When In8Sn (I4/mmm) is calculated with r²SCAN, the interband contribution to ε<sub>2</sub> at 0.5 eV is 99, the interband contribution to ε<sub>2</sub> at 0.75 eV is 44, the interband contribution to ε<sub>2</sub> at 1 eV is 44, the interband contribution to ε<sub>2</sub> at 1.25 eV is 48, the interband contribution to ε<sub>2</sub> at 1.5 eV is 35 and the interband contribution to ε<sub>2</sub> at 2 eV is 16.
When Sr<sub>3</sub>Pt<sub>4</sub>Zn<sub>7</sub> (C2/m, monoclinic) is calculated with r²SCAN, the interband contribution to ε<sub>2</sub> at 0.5 eV is 84, the interband contribution to ε<sub>2</sub> at 0.75 eV is 48, the interband contribution to ε<sub>2</sub> at 1 eV is 48, the interband contribution to ε<sub>2</sub> at 1.25 eV is 33, the interband contribution to ε<sub>2</sub> at 1.5 eV is 27 and the interband contribution to ε<sub>2</sub> at 2 eV is 15.
When Nb<sub>2</sub>MoRh<sub>9</sub> (P4/mmm, tetragonal) is calculated with r²SCAN, the interband contribution to ε<sub>2</sub> at 0.5 eV is 25, the interband contribution to ε<sub>2</sub> at 0.75 eV is 49, the interband contribution to ε<sub>2</sub> at 1 eV is 56, the interband contribution to ε<sub>2</sub> at 1.25 eV is 49, the interband contribution to ε<sub>2</sub> at 1.5 eV is 59 and the interband contribution to ε<sub>2</sub> at 2 eV is 51.
We ran r²SCAN on Mg<sub>2</sub>PdPt<sub>9</sub> (P4/mmm, tetragonal) and found that its interband contribution to ε<sub>2</sub> at 3 eV is 12 and its interband contribution to ε<sub>2</sub> at 5 eV is 4.5.
We ran r²SCAN on LaZn<sub>3</sub>Al (Cmme, orthorhombic) and found that its interband contribution to ε<sub>2</sub> at 3 eV is 13 and its interband contribution to ε<sub>2</sub> at 5 eV is 9.2.
When LiLaGe (P-62m, hexagonal) is calculated with r²SCAN, the interband contribution to ε<sub>2</sub> at 3 eV is 14 and the interband contribution to ε<sub>2</sub> at 5 eV is 5.5.
We ran r2SCAN+rVV10 on PtRhTe3 (R-3m) and found that its interband contribution to ε<sub>2</sub> at 3 eV is 11 and its interband contribution to ε<sub>2</sub> at 5 eV is 6.2.
We ran r²SCAN on La<sub>4</sub>B<sub>4</sub>Cl<sub>5</sub> (C2/m, monoclinic) and found that its interband contribution to ε<sub>2</sub> at 0.5 eV is 11, its interband contribution to ε<sub>2</sub> at 0.75 eV is 2.8, its interband contribution to ε<sub>2</sub> at 1 eV is 2.4, its interband contribution to ε<sub>2</sub> at 1.25 eV is 1.9, its interband contribution to ε<sub>2</sub> at 1.5 eV is 2.3 and its interband contribution to ε<sub>2</sub> at 2 eV is 2.7.
When TiCoZnAl (F-43m) is calculated with r²SCAN, the interband contribution to ε<sub>2</sub> at 0.5 eV is 37, the interband contribution to ε<sub>2</sub> at 0.75 eV is 22, the interband contribution to ε<sub>2</sub> at 1 eV is 26, the interband contribution to ε<sub>2</sub> at 1.25 eV is 43, the interband contribution to ε<sub>2</sub> at 1.5 eV is 43 and the interband contribution to ε<sub>2</sub> at 2 eV is 22.
We ran r²SCAN on PtAuIn2 (P-3m1) and found that its interband contribution to ε<sub>2</sub> at 0.5 eV is 37, its interband contribution to ε<sub>2</sub> at 0.75 eV is 20, its interband contribution to ε<sub>2</sub> at 1 eV is 18, its interband contribution to ε<sub>2</sub> at 1.25 eV is 18, its interband contribution to ε<sub>2</sub> at 1.5 eV is 15 and its interband contribution to ε<sub>2</sub> at 2 eV is 10.
When CaGa<sub>2</sub>Sb<sub>2</sub> (P6<sub>3</sub>/mmc, hexagonal) is calculated with r2SCAN+rVV10, the interband contribution to ε<sub>2</sub> at 3 eV is 25 and the interband contribution to ε<sub>2</sub> at 5 eV is 10.
We ran r²SCAN on Ba<sub>2</sub>Ni<sub>2</sub>Cu (Immm, orthorhombic) and found that its interband contribution to ε<sub>2</sub> at 0.5 eV is 38, its interband contribution to ε<sub>2</sub> at 0.75 eV is 32, its interband contribution to ε<sub>2</sub> at 1 eV is 27, its interband contribution to ε<sub>2</sub> at 1.25 eV is 21, its interband contribution to ε<sub>2</sub> at 1.5 eV is 19 and its interband contribution to ε<sub>2</sub> at 2 eV is 17.
When Ca3Ag2Sn (P4/mmm) is calculated with r²SCAN, the interband contribution to ε<sub>2</sub> at 3 eV is 7.1 and the interband contribution to ε<sub>2</sub> at 5 eV is 3.6.
When TaNb<sub>12</sub>In<sub>3</sub> (Pmmm, orthorhombic) is calculated with r²SCAN, the interband contribution to ε<sub>2</sub> at 3 eV is 18 and the interband contribution to ε<sub>2</sub> at 5 eV is 10.
We ran r²SCAN on ScRuRhSi<sub>2</sub> (I-4m2, tetragonal) and found that its interband contribution to ε<sub>2</sub> at 3 eV is 12 and its interband contribution to ε<sub>2</sub> at 5 eV is 8.8.
We ran r²SCAN on In5Ga6 (C2/m) and found that its interband contribution to ε<sub>2</sub> at 3 eV is 7.4 and its interband contribution to ε<sub>2</sub> at 5 eV is 1.7.
When YB2C (Pbam) is calculated with r²SCAN, the interband contribution to ε<sub>2</sub> at 0.5 eV is 35, the interband contribution to ε<sub>2</sub> at 0.75 eV is 16, the interband contribution to ε<sub>2</sub> at 1 eV is 13, the interband contribution to ε<sub>2</sub> at 1.25 eV is 13, the interband contribution to ε<sub>2</sub> at 1.5 eV is 13 and the interband contribution to ε<sub>2</sub> at 2 eV is 8.0.
We ran r²SCAN on Rh<sub>2</sub>GaAl (P4/mmm, tetragonal) and found that its interband contribution to ε<sub>2</sub> at 0.5 eV is 12, its interband contribution to ε<sub>2</sub> at 0.75 eV is 23, its interband contribution to ε<sub>2</sub> at 1 eV is 20, its interband contribution to ε<sub>2</sub> at 1.25 eV is 18, its interband contribution to ε<sub>2</sub> at 1.5 eV is 17 and its interband contribution to ε<sub>2</sub> at 2 eV is 13.
When Sr<sub>6</sub>IrPd (C2/m, monoclinic) is calculated with r2SCAN+rVV10, the interband contribution to ε<sub>2</sub> at 3 eV is 5.0 and the interband contribution to ε<sub>2</sub> at 5 eV is 2.1.
When ScPd<sub>3</sub>Al<sub>2</sub> (P4/mmm, tetragonal) is calculated with r²SCAN, the interband contribution to ε<sub>2</sub> at 3 eV is 7.6 and the interband contribution to ε<sub>2</sub> at 5 eV is 8.2.
When CaPdAuGa<sub>2</sub> (P4/nmm, tetragonal) is calculated with r²SCAN, the interband contribution to ε<sub>2</sub> at 3 eV is 6.4 and the interband contribution to ε<sub>2</sub> at 5 eV is 6.5.
When Ta<sub>5</sub>Mn<sub>4</sub>Rh (P4/mmm, tetragonal) is calculated with r²SCAN, the interband contribution to ε<sub>2</sub> at 3 eV is 27 and the interband contribution to ε<sub>2</sub> at 5 eV is 15.
When Sc<sub>6</sub>PdAs<sub>2</sub>S<sub>3</sub> (C2/m, monoclinic) is calculated with r²SCAN, the interband contribution to ε<sub>2</sub> at 3 eV is 7.1 and the interband contribution to ε<sub>2</sub> at 5 eV is 8.5.
We ran r²SCAN on Mg<sub>6</sub>Au<sub>5</sub>Zn (Immm, orthorhombic) and found that its interband contribution to ε<sub>2</sub> at 0.5 eV is 56, its interband contribution to ε<sub>2</sub> at 0.75 eV is 28, its interband contribution to ε<sub>2</sub> at 1 eV is 25, its interband contribution to ε<sub>2</sub> at 1.25 eV is 31, its interband contribution to ε<sub>2</sub> at 1.5 eV is 39 and its interband contribution to ε<sub>2</sub> at 2 eV is 12.
When YRhPtZn (F-43m, cubic) is calculated with r²SCAN, the interband contribution to ε<sub>2</sub> at 0.5 eV is 62, the interband contribution to ε<sub>2</sub> at 0.75 eV is 39, the interband contribution to ε<sub>2</sub> at 1 eV is 42, the interband contribution to ε<sub>2</sub> at 1.25 eV is 30, the interband contribution to ε<sub>2</sub> at 1.5 eV is 15 and the interband contribution to ε<sub>2</sub> at 2 eV is 15.
When Sr3RhZn (Pmmn) is calculated with r²SCAN, the interband contribution to ε<sub>2</sub> at 3 eV is 6.5 and the interband contribution to ε<sub>2</sub> at 5 eV is 2.2.
We ran r²SCAN on Mg<sub>4</sub>NiAu<sub>3</sub> (P4/mmm, tetragonal) and found that its interband contribution to ε<sub>2</sub> at 3 eV is 5.2 and its interband contribution to ε<sub>2</sub> at 5 eV is 2.7.
When YZrAs<sub>2</sub> (P4/mmm, tetragonal) is calculated with r²SCAN, the interband contribution to ε<sub>2</sub> at 3 eV is 11 and the interband contribution to ε<sub>2</sub> at 5 eV is 7.7.
When Sr<sub>2</sub>PdAg<sub>3</sub>Sn<sub>4</sub> (P-4m2, tetragonal) is calculated with r²SCAN, the interband contribution to ε<sub>2</sub> at 3 eV is 9.9 and the interband contribution to ε<sub>2</sub> at 5 eV is 5.1.
We ran r²SCAN on PtCuAg (I4mm, tetragonal) and found that its interband contribution to ε<sub>2</sub> at 0.5 eV is 23, its interband contribution to ε<sub>2</sub> at 0.75 eV is 25, its interband contribution to ε<sub>2</sub> at 1 eV is 20, its interband contribution to ε<sub>2</sub> at 1.25 eV is 19, its interband contribution to ε<sub>2</sub> at 1.5 eV is 16 and its interband contribution to ε<sub>2</sub> at 2 eV is 20.
When MgRh<sub>3</sub>B (Imm2, orthorhombic) is calculated with r²SCAN, the interband contribution to ε<sub>2</sub> at 0.5 eV is 67, the interband contribution to ε<sub>2</sub> at 0.75 eV is 49, the interband contribution to ε<sub>2</sub> at 1 eV is 41, the interband contribution to ε<sub>2</sub> at 1.25 eV is 36, the interband contribution to ε<sub>2</sub> at 1.5 eV is 28 and the interband contribution to ε<sub>2</sub> at 2 eV is 25.
When Pd6SnSbTe (I4mm) is calculated with r²SCAN, the interband contribution to ε<sub>2</sub> at 3 eV is 7.6 and the interband contribution to ε<sub>2</sub> at 5 eV is 5.6.